DFT results

monoclinic Ca3UZr2N6 (space group C2/m); DFT (r2SCAN); principal component of the electric field gradient at the zirconium site: 3.51 ×10²¹ V/m²; EFG asymmetry parameter η at the Zr site: 0.06; abs(CQ) for Zr: 14.9 MHz; highest Zr NQR frequency: 4.48 MHz
orthorhombic MgNpO4 (space group Cmmm); r2SCAN+U; principal component of the electric field gradient at the magnesium site: -1.72 ×10²¹ V/m²; EFG asymmetry parameter η at the Mg site: 0.75; abs(CQ) for Mg: 8.27 MHz; highest Mg NQR frequency: 2.28 MHz